Computed values

PBEsol predicts that S substituting for N in OsCd2C6N6 (P-31m) (1 in 18) has a substitution energy E_sub of 2.32 eV.

PBEsol gives a Zn dopant on a Cu site (Zn_Cu) (4-fold site) in SrCu7O12 (Im-3) (on 1 of 14 sublattice sites) a substitution energy E_sub of -0.82 eV.

HSE06 gives an As dopant on a Ge site (As_Ge) in HfTi9Ge6 (P312) (on 1 of 12 sublattice sites) a substitution energy E_sub of -0.70 eV.

r2SCAN predicts that an In dopant on a Ga site (In_Ga) in Mg2Ir5GaB2 (P4/mbm) (on 1 of 4 sublattice sites) has a substitution energy E_sub of 1.35 eV.

r2SCAN predicts that a Zn dopant on a Cu site (Zn_Cu) in Cu3SbS4 (P-43m) (on 1 of 12 sublattice sites) has a substitution energy E_sub of -0.72 eV.

AM05 gives a Ga dopant on a Pb site (Ga_Pb) (site 2 of 2) in LiIrPb2O6 (R3) (on 1 of 8 sublattice sites) (remark: doubtful: it includes the strain energy of another functional's geometry) a substitution energy E_sub of -0.58 eV.

r2SCAN gives an Au dopant on a Ni site (Au_Ni) (next to 2 Co, 3 Ni and 6 Si) in Co3Ni3Si4 (Pmm2) (on 1 of 12 sublattice sites) a substitution energy E_sub of 1.14 eV.

HSE06 gives Pt substituting for Cu (next to 10 Cu and 2 Rh) in RhCu8 (I4/mmm) (1 in 24) a substitution energy E_sub of -0.43 eV.

MACE-MPA-0 (machine-learned potential) gives a Pb dopant on an Ag site (Pb_Ag) in Ag2GaAl4 (R-3m) (on 1 of 8 sublattice sites) a substitution energy E_sub of 1.40 eV.

LDA gives a P dopant on a Se site (P_Se) in Ge4SeTe3 (Cm) (on 1 of 4 sublattice sites) a substitution energy E_sub of 0.82 eV.

LDA gives a P dopant on an O site (P_O) in ZnAl2O4 spinel (on 1 of 16 sublattice sites) (remark: doubtful: it includes the strain energy of another functional's geometry) a substitution energy E_sub of 8.87 eV.

rev-vdW-DF2 predicts that a W dopant on a Zr site (W_Zr) in AlB2-type ZrB2 (on 1 of 8 sublattice sites) (remark: doubtful: it includes the strain energy of another functional's geometry) has a substitution energy E_sub of 2.72 eV.

MACE-MPA-0 (machine-learned potential) predicts that an In dopant on a Mg site (In_Mg) in MgC2 (P4_2/mnm) (on 1 of 16 sublattice sites) (remark: doubtful: the cell's symmetry or starting geometry may have kept it from a lower structure) has a substitution energy E_sub of 2.30 eV.

r2SCAN+rVV10+SOC gives Pb substituting for Sn in Sn2Ge3Si3 (Amm2) (1 in 8) a substitution energy E_sub of 0.66 eV.

HSE06 predicts that an As dopant on a Se site (As_Se) (next to 2 Ge and 1 Sn) in a sheet of SnGeSe2 (on 1 of 16 sublattice sites) has a substitution energy E_sub of 1.61 eV.

r2SCAN gives a Mg dopant on an Al site (Mg_Al) in Ti2AlN MAX phase (on 1 of 8 sublattice sites) a substitution energy E_sub of 1.19 eV.

optB88-vdW predicts that an Au dopant on a Mo site (Au_Mo) in Mo2C (P-31m) (on 1 of 18 sublattice sites) (remark: doubtful: it includes the strain energy of another functional's geometry) has a substitution energy E_sub of 2.34 eV.

HSE06 predicts that a Bi dopant on a Si site (Bi_Si) (next to 4 Mo, 1 Si and 4 Ti) in Ti2Mo3Si4 (P2_1/c) (on 1 of 16 sublattice sites) has a substitution energy E_sub of 3.44 eV.

vdW-DF predicts that a Ga dopant on a Zn site (Ga_Zn) in LaIrZn (P31m) (on 1 of 9 sublattice sites) (remark: doubtful: it includes the strain energy of another functional's geometry) has a substitution energy E_sub of -0.23 eV.

PBEsol predicts that Zn substituting for Ir in MoIr3 (P63/mmc) (1 in 18) has a substitution energy E_sub of 0.81 eV.

MACE-MPA-0 (machine-learned potential) predicts that Ca substituting for Sr in SrPtAs (I41md) (1 in 10) has a substitution energy E_sub of 0.07 eV.

HSE06 predicts that a Br dopant on a Se site (Br_Se) (next to 2 Ti and 1 Zr) in a sheet of HfZrTi2Se8 (on 1 of 32 sublattice sites) (remark: doubtful: it includes the strain energy of another functional's geometry) has a substitution energy E_sub of -0.19 eV.

HSE06 gives Ni substituting for Nb in B-Nb2O5 (C2/c) (1 in 8) a substitution energy E_sub of 10.33 eV.

PBEsol gives an As dopant on a N site (As_N) in VTi3C3N (R3m) (on 1 of 4 sublattice sites) a substitution energy E_sub of 5.14 eV.

LDA predicts that a Zr dopant on an Al site (Zr_Al) in B2 RuAl (Pm-3m) (on 1 of 16 sublattice sites) (remark: doubtful: it includes the strain energy of another functional's geometry) has a substitution energy E_sub of -0.03 eV.

vdW-DF2 gives a N dopant on an O site (N_O) in CaZrTeO6 (P312) (on 1 of 18 sublattice sites) (remark: doubtful: it includes the strain energy of another functional's geometry) a substitution energy E_sub of 5.00 eV.

PET-MAD-S 1.6 (machine-learned potential) gives a Hf dopant on an In site (Hf_In) in φ-AgIn2 (I4/mcm) (on 1 of 16 sublattice sites) a substitution energy E_sub of 0.22 eV.

SevenNet-0 (machine-learned potential) predicts that a Pb dopant on a Sn site (Pb_Sn) in AgCu4Sn (F-43m) (on 1 of 4 sublattice sites) has a substitution energy E_sub of 0.49 eV.

r2SCAN+SOC gives Sb substituting for Al in Nb2AlC MAX phase (P63/mmc) (1 in 8) (remark: doubtful: it includes the strain energy of another functional's geometry) a substitution energy E_sub of 0.67 eV.

HSE06 predicts that a Sn dopant on a Sb site (Sn_Sb) in SbTe5 (P2/m) (on 1 of 4 sublattice sites) has a substitution energy E_sub of -0.31 eV.

r2SCAN+rVV10 gives an Y dopant on a Ti site (Y_Ti) in 1T-TiSe2 (P-3m1) (on 1 of 9 sublattice sites) a substitution energy E_sub of -0.53 eV.

r2SCAN gives Zr substituting for Zn in Cu2ZnGeTe4 (I-4) (1 in 4) a substitution energy E_sub of 0.19 eV.